Calculations on hexagonal N (space group P63/mmc, No. 194) (+1% biaxial strain in the (0001) plane) with GLLB-SC (remark: doubtful: the differences between the cells may be largely numerical noise or rounding) yield a conduction-band effective mass of 1.62 m₀.